DFT results

B1WC run on Sb₂O₃ (diantimony trioxide) (space group P6₃mc, hexagonal), at p = 12 GPa finished: onset of strong absorption (10 per μm) = 2.937 eV, reflectance at 589 nm = 26.00 %, refractive index at 589 nm = 3.073, extinction coefficient at 589 nm = 0.150, refractive index at 193 nm = 2.683, extinction coefficient at 193 nm = 1.757 [experimental value: Sb2O3 (cubic, Fd-3m) at ambient pressure: refractive index = 2.09 (powder, at 589 nm, average index)]